cubic Hf-Ru-Bi compound Hf3Ru4Bi in No. 229
functional: r²SCAN+rVV10
remark: with spin-orbit coupling
energy relative to competing phases: 168 meV per atom

monoclinic K-Bi compound KBi2 in No. 11
functional: r²SCAN+rVV10
energy relative to competing phases: 76 meV per atom
N(EF): 0.30 per eV per atom

rhombohedral SrBiAlTiO6 in No. 146
functional: r²SCAN
energy relative to competing phases: 30 meV per atom

orthorhombic barium cerate in No. 62
functional: r²SCAN
energy relative to competing phases: -39 meV per atom